{"compound": "reaction Mo(PhEt)2* → Mo(cyclo[C(CHCH3)CHCHCHCHCH])(PhEt)* + H* on Mo(110) precovered with 4.6 NH per nm²", "system": "1.75 nm² cell, PhEt: ethylbenzene", "method": "harmonic transition-state theory on rev-vdW-DF2", "remark": "this method missed its lab check on clean surfaces' barriers; any barrier to entering the layer is left out; may be too fast, as any rise to the separated fragments isn't counted", "log₁₀ of the reaction probability per gas-surface collision at 300 °C, without blocking by the layer": 0.0}